Computed values

With transition-state theory with Eckart tunneling on PW6B95-D3(BJ)//ωB97X-D3(BJ), we obtain for the gas-phase addition MoO2Cl2 + N2H4 → MoO(NH2NH)(OH)Cl2 (remark: not checked against measurements; may be far slower at low pressure) a log10 of the high-pressure-limit rate constant (cm³ molecule⁻¹ s⁻¹) at 100 °C of -23.0, a log10 of the high-pressure-limit rate constant (cm³ molecule⁻¹ s⁻¹) at 200 °C of -21.5, a log10 of the high-pressure-limit rate constant (cm³ molecule⁻¹ s⁻¹) at 300 °C of -20.3 and a log10 of the high-pressure-limit rate constant (cm³ molecule⁻¹ s⁻¹) at 400 °C of -19.5.
Calculations on the gas-phase insertion VOCl3 + SiH2 → VO(SiH2Cl)Cl2 with transition-state theory with Eckart tunneling on r2SCAN-D4//ωB97X-D3(BJ) (remark: the same calculation in ωB97M-V missed its lab check on rates; overstated, as the saddle lies below the reactants; may be far slower at low pressure) yield a log10 of the high-pressure-limit rate constant (cm³ molecule⁻¹ s⁻¹) at 100 °C of -9.4, a log10 of the high-pressure-limit rate constant (cm³ molecule⁻¹ s⁻¹) at 200 °C of -9.4, a log10 of the high-pressure-limit rate constant (cm³ molecule⁻¹ s⁻¹) at 300 °C of -9.7 and a log10 of the high-pressure-limit rate constant (cm³ molecule⁻¹ s⁻¹) at 400 °C of -10.1.
With transition-state theory with Eckart tunneling on PW6B95-D3(BJ)//ωB97X-D3(BJ), we obtain for the gas-phase reaction SiCl(CH3)3 + Si(CH3)(OSiH3)3 → Si(CH3)4 + SiCl(OSiH3)3 (second reactant: a molecular model of a methyl; surface modeled: a low-k organosilicate) (remark: not checked against measurements; another of the model's groups binds in the highest saddle, which may lie too low) a log10 of the high-pressure-limit rate constant (cm³ molecule⁻¹ s⁻¹) at 100 °C of -47.0, a log10 of the high-pressure-limit rate constant (cm³ molecule⁻¹ s⁻¹) at 200 °C of -40.4, a log10 of the high-pressure-limit rate constant (cm³ molecule⁻¹ s⁻¹) at 300 °C of -36.2 and a log10 of the high-pressure-limit rate constant (cm³ molecule⁻¹ s⁻¹) at 400 °C of -33.1.
Calculations on the gas-phase oxidative addition Ir(acac)(CO) + H2O → IrH(acac)(OH)(CO) (acac: acetylacetonate) with transition-state theory with Eckart tunneling on ωB97M-V//ωB97X-D3(BJ) (remark: this method missed its lab check on rates; overstated, as the saddle lies below the reactants; may be far slower at low pressure) yield a log10 of the high-pressure-limit rate constant (cm³ molecule⁻¹ s⁻¹) at 100 °C of -9.3, a log10 of the high-pressure-limit rate constant (cm³ molecule⁻¹ s⁻¹) at 200 °C of -9.5, a log10 of the high-pressure-limit rate constant (cm³ molecule⁻¹ s⁻¹) at 300 °C of -10.0 and a log10 of the high-pressure-limit rate constant (cm³ molecule⁻¹ s⁻¹) at 400 °C of -10.4.
With transition-state theory with Eckart tunneling on PW6B95-D3(BJ)//ωB97X-D3(BJ), we obtain for the gas-phase silylation reaction TiCl4 + Si2Cl6 → Ti(SiCl3)Cl3 + SiCl4 (remark: not checked against measurements) a log10 of the high-pressure-limit rate constant (cm³ molecule⁻¹ s⁻¹) at 100 °C of -43.2, a log10 of the high-pressure-limit rate constant (cm³ molecule⁻¹ s⁻¹) at 200 °C of -37.3, a log10 of the high-pressure-limit rate constant (cm³ molecule⁻¹ s⁻¹) at 300 °C of -33.4 and a log10 of the high-pressure-limit rate constant (cm³ molecule⁻¹ s⁻¹) at 400 °C of -30.7.
Calculations on the gas-phase reaction Hf(CH3)2Cp2 + cyclo[OSiH2OSiH2] → Hf(OSiH2OSiH2(cyclo[CHCHCHCHCH]))(CH3)2Cp (second reactant: a molecular model of a siloxane ring of two Si; surface modeled: silica) with transition-state theory with Eckart tunneling on ωB97M-V//ωB97X-D3(BJ) (remark: not checked against measurements) yield a log10 of the high-pressure-limit rate constant (cm³ molecule⁻¹ s⁻¹) at 100 °C of -25.2, a log10 of the high-pressure-limit rate constant (cm³ molecule⁻¹ s⁻¹) at 200 °C of -23.1, a log10 of the high-pressure-limit rate constant (cm³ molecule⁻¹ s⁻¹) at 300 °C of -21.7 and a log10 of the high-pressure-limit rate constant (cm³ molecule⁻¹ s⁻¹) at 400 °C of -20.7.
With transition-state theory with Eckart tunneling on PBE0-D3(BJ)//ωB97X-D3(BJ), we obtain for the gas-phase silylation Ir(acac)(CO)2 + SiH4 → Ir(SiH3)(CO)2 + Hacac (Hacac: acetylacetone (enol), acac: acetylacetonate) (remark: not checked against measurements) a log10 of the high-pressure-limit rate constant (cm³ molecule⁻¹ s⁻¹) at 100 °C of -26.6, a log10 of the high-pressure-limit rate constant (cm³ molecule⁻¹ s⁻¹) at 200 °C of -23.6, a log10 of the high-pressure-limit rate constant (cm³ molecule⁻¹ s⁻¹) at 300 °C of -21.6 and a log10 of the high-pressure-limit rate constant (cm³ molecule⁻¹ s⁻¹) at 400 °C of -20.1.
Calculations on the gas-phase reaction SiCl(CH3)3 + cyclo[NHSiH2NHSiH2] → Si(CH3)3(NHSiH2NHSiH2Cl) (second reactant: a molecular model of a silazane ring of two Si; surface modeled: silicon nitride) with transition-state theory with Eckart tunneling on PBE0-D3(BJ)//ωB97X-D3(BJ) (remark: not checked against measurements; a structure keeps a stray imaginary mode) yield a log10 of the high-pressure-limit rate constant (cm³ molecule⁻¹ s⁻¹) at 100 °C of -27.6, a log10 of the high-pressure-limit rate constant (cm³ molecule⁻¹ s⁻¹) at 200 °C of -25.1, a log10 of the high-pressure-limit rate constant (cm³ molecule⁻¹ s⁻¹) at 300 °C of -23.4 and a log10 of the high-pressure-limit rate constant (cm³ molecule⁻¹ s⁻¹) at 400 °C of -22.2.
With transition-state theory with Eckart tunneling on PBE0-D3(BJ)//ωB97X-D3(BJ), we obtain for the gas-phase reaction HfI4 + Si(NH2)3 → HfI3 + SiI(NH2)3 (second reactant: a molecular model of a K centre, which is a threefold Si with an unpaired electron; surface modeled: silicon nitride) (remark: not checked against measurements; in ωB97M-V at 300 °C it's limited by collisions, so only an upper bound; the pair has a much lower bound form, so the molecule may stay on the site instead; another of the model's groups binds in the highest saddle, which may lie too low; overstated, as the saddle lies below the reactants; the pair may be trapped as a complex; strong spin-orbit coupling is left out) a log10 of the high-pressure-limit rate constant (cm³ molecule⁻¹ s⁻¹) at 100 °C of -10.6, a log10 of the high-pressure-limit rate constant (cm³ molecule⁻¹ s⁻¹) at 200 °C of -10.2, a log10 of the high-pressure-limit rate constant (cm³ molecule⁻¹ s⁻¹) at 300 °C of -9.9 and a log10 of the high-pressure-limit rate constant (cm³ molecule⁻¹ s⁻¹) at 400 °C of -9.8.
With transition-state theory with Eckart tunneling on CCSD(T)//ωB97X-D3(BJ), we obtain for the gas-phase protolysis HfCl4 + N2H4 → Hf(NH2NH)Cl3 + HCl (remark: the same calculation in ωB97M-V missed its lab check on rates; its basis overbinds saddles with such heavy atoms, so the barrier is probably too low) a log10 of the high-pressure-limit rate constant (cm³ molecule⁻¹ s⁻¹) at 100 °C of -15.6, a log10 of the high-pressure-limit rate constant (cm³ molecule⁻¹ s⁻¹) at 200 °C of -15.2, a log10 of the high-pressure-limit rate constant (cm³ molecule⁻¹ s⁻¹) at 300 °C of -14.9 and a log10 of the high-pressure-limit rate constant (cm³ molecule⁻¹ s⁻¹) at 400 °C of -14.7.
With transition-state theory with Eckart tunneling on r2SCAN-D4//ωB97X-D3(BJ), we obtain for the gas-phase abstraction Ru(PhEt)(chd) + H → Ru(cyclo[CH2CHCHCHCHCH])(PhEt) + H2 (PhEt: ethylbenzene, chd: 1,3-cyclohexadiene) (remark: not checked against measurements) a log10 of the high-pressure-limit rate constant (cm³ molecule⁻¹ s⁻¹) at 100 °C of -9.3, a log10 of the high-pressure-limit rate constant (cm³ molecule⁻¹ s⁻¹) at 200 °C of -9.6, a log10 of the high-pressure-limit rate constant (cm³ molecule⁻¹ s⁻¹) at 300 °C of -9.8 and a log10 of the high-pressure-limit rate constant (cm³ molecule⁻¹ s⁻¹) at 400 °C of -9.9.
With transition-state theory with Eckart tunneling on r2SCAN-D4//ωB97X-D3(BJ), we obtain for the gas-phase protolysis Pt(MeCp)(CH3)3 + HCl → Pt(CH3)3Cl + MeCpH (MeCpH: 1-methylcyclopentadiene) (remark: the same calculation in ωB97M-V missed its lab check on rates; a lower saddle may exist) a log10 of the high-pressure-limit rate constant (cm³ molecule⁻¹ s⁻¹) at 100 °C of -20.7, a log10 of the high-pressure-limit rate constant (cm³ molecule⁻¹ s⁻¹) at 200 °C of -19.2, a log10 of the high-pressure-limit rate constant (cm³ molecule⁻¹ s⁻¹) at 300 °C of -18.2 and a log10 of the high-pressure-limit rate constant (cm³ molecule⁻¹ s⁻¹) at 400 °C of -17.4.
With transition-state theory with Eckart tunneling on r2SCAN-D4//ωB97X-D3(BJ), we obtain for the gas-phase reaction MoH2Cp2 + Si(OH)(OSiH3)3 → MoHCp2(OH) + SiH(OSiH3)3 (second reactant: a molecular model of a lone silanol; surface modeled: silica) (remark: not checked against measurements) a log10 of the high-pressure-limit rate constant (cm³ molecule⁻¹ s⁻¹) at 100 °C of -42.5, a log10 of the high-pressure-limit rate constant (cm³ molecule⁻¹ s⁻¹) at 200 °C of -37.2, a log10 of the high-pressure-limit rate constant (cm³ molecule⁻¹ s⁻¹) at 300 °C of -33.7 and a log10 of the high-pressure-limit rate constant (cm³ molecule⁻¹ s⁻¹) at 400 °C of -31.2.
Calculations on the gas-phase protolysis WO2Cl2 + HCOOH → WO2(HCOO)Cl + HCl with transition-state theory with Eckart tunneling on r2SCAN-D4//ωB97X-D3(BJ) (remark: the same calculation in ωB97M-V missed its lab check on rates; a lower saddle may exist) yield a log10 of the high-pressure-limit rate constant (cm³ molecule⁻¹ s⁻¹) at 100 °C of -18.5, a log10 of the high-pressure-limit rate constant (cm³ molecule⁻¹ s⁻¹) at 200 °C of -17.5, a log10 of the high-pressure-limit rate constant (cm³ molecule⁻¹ s⁻¹) at 300 °C of -16.9 and a log10 of the high-pressure-limit rate constant (cm³ molecule⁻¹ s⁻¹) at 400 °C of -16.4.
With transition-state theory with Eckart tunneling on PW6B95-D3(BJ)//ωB97X-D3(BJ), we obtain for the bimolecular gas-phase abstraction step CH3 + Zn(CH3)2 → CH4 + Zn(CH2)(CH3) a log10 of the high-pressure-limit rate constant (cm³ molecule⁻¹ s⁻¹) at 100 °C of -17.4, a log10 of the high-pressure-limit rate constant (cm³ molecule⁻¹ s⁻¹) at 200 °C of -16.4, a log10 of the high-pressure-limit rate constant (cm³ molecule⁻¹ s⁻¹) at 300 °C of -15.7 and a log10 of the high-pressure-limit rate constant (cm³ molecule⁻¹ s⁻¹) at 400 °C of -15.1.
With transition-state theory with Eckart tunneling on PW6B95-D3(BJ)//ωB97X-D3(BJ), we obtain for the gas-phase protolysis MoO2Br2 + HI → MoO2BrI + HBr (remark: the same calculation in ωB97M-V missed its lab check on rates) a log10 of the high-pressure-limit rate constant (cm³ molecule⁻¹ s⁻¹) at 100 °C of -21.0, a log10 of the high-pressure-limit rate constant (cm³ molecule⁻¹ s⁻¹) at 200 °C of -19.4, a log10 of the high-pressure-limit rate constant (cm³ molecule⁻¹ s⁻¹) at 300 °C of -18.3 and a log10 of the high-pressure-limit rate constant (cm³ molecule⁻¹ s⁻¹) at 400 °C of -17.5.